LuRh3B2 in P6/mmm by r2SCAN+rVV10 → magnetic moment per atom 0.00 μ_B/atom
Nb3Te4 in P63/m by r²SCAN → magnetic moment per atom 0.00 μ_B/atom
Rb3(NO2)Br2 in P1 by r2SCAN+rVV10 → magnetic moment per atom 0.00 μ_B/atom
NbMoO5(OH) in P1 by r²SCAN → magnetic moment per atom 0.00 μ_B/atom